triclinic Ag$_{13}$In$_{2}$ (100) (space group P$\bar{1}$, #2), 9.9 Å thick layer by TM (remark: doubtful: it includes the strain energy of another functional's geometry) → surface energy 1.33 J/m2
triclinic Ag$_{5}$In$_{4}$ (010) (space group P$\bar{1}$, #2), 9.1 Å thick layer by PET-OMAD-S (machine-learned potential) (remark: doubtful) → surface energy 0.79 J/m2
orthorhombic Cs$_{2}$SnBrI$_{3}$ (100) (space group Immm, #71), 5.8 Å thick layer by AM05 (remark: doubtful: it includes the strain energy of another functional's geometry) → surface energy 0.07 J/m2
orthorhombic LaNiSnSi (001) (space group Cmcm, #63), 8.6 Å thick layer by DFT-r2SCAN → surface energy 1.04 J/m2
rhombohedral Hg$_{2}$Zn$_{3}$Se$_{2}$Te$_{3}$ (11$\bar{2}$0) (space group R3m, #160), 4.3 Å thick layer by PBEsol+U (remark: doubtful: it includes the strain energy of another functional's geometry) → surface energy 0.23 J/m2
monoclinic InTaO$_{3}$ (010) (space group C2/m, #12), 8.3 Å thick layer by DFT-r2SCAN → surface energy 0.85 J/m2
orthorhombic Ru$_{2}$PtCuAl$_{2}$ (100) (space group Cmmm, #65), 8.3 Å thick layer by r2SCAN+D3(BJ)-ATM+SOC → surface energy 2.53 J/m2
trigonal ordered Ga$_{0.5}$Al$_{0.5}$As (11$\bar{2}$0) (space group P$\bar{3}$m1, #164), 5.6 Å thick layer by MACE-MPA-0 (machine-learned potential) (remark: doubtful: the cell's symmetry or starting geometry may have kept it from a lower structure) → surface energy 0.39 J/m2
trigonal RhPd$_{2}$In$_{6}$ (11$\bar{2}$0) (space group P$\bar{3}$m1, #164), 6.7 Å thick layer by DFT-PBEsol → surface energy 0.99 J/m2
hexagonal Sr$_{2}$Cu$_{3}$Al$_{6}$ (10$\bar{1}$0) (space group P$\bar{6}$2m, #189), 20.1 Å thick layer by HSEsol+SOC (remark: doubtful: it includes the strain energy of another functional's geometry) → surface energy 0.91 J/m2
cubic NbCr (110) (space group Pm$\bar{3}$m, #221), 4.3 Å thick layer by rVV10 → surface energy 2.68 J/m2
tetragonal Ga$_{2}$Al$_{3}$As$_{3}$Sb$_{2}$ (100) (space group I$\bar{4}$m2, #119), 8.3 Å thick layer by PET-MAD-S 1.6 (machine-learned potential) → surface energy 0.67 J/m2
monoclinic Pd$_{2}$AuCu$_{2}$ (001) (space group C2/m, #12), 12.9 Å thick layer by EAM (force field) → surface energy 1.78 J/m2
rhombohedral Pb$_{3}$SnO$_{6}$ (11$\bar{2}$0) (space group R$\bar{3}$, #148), 5.9 Å thick layer by DFT-r2SCAN → surface energy 0.57 J/m2
hexagonal La$_{3}$FeAl$_{3}$Si$_{2}$ (10$\bar{1}$0) (space group P$\bar{6}$2m, #189), 18.3 Å thick layer by PET-OMat-S (machine-learned potential) → surface energy 0.92 J/m2
orthorhombic K$_{2}$Pd$_{3}$Se$_{4}$ (110) (space group Fmmm, #69), 5.5 Å thick layer by DFT-HSE06 (remark: doubtful: it includes the strain energy of another functional's geometry) → surface energy 0.64 J/m2